Computed values

O vacancy in CaSn2O3 (Pnma) was studied in the study of a defect in DD-RSH-CAM (with r²SCAN+rVV10's lattice and size correction), where its energy distance from the anion vacancy's deepest charge transition level to the closer band edge with the DD-RSH-CAM hybrid functional equals 0.89 eV and its DD-RSH-CAM donor ionization energy equals 0.80 eV.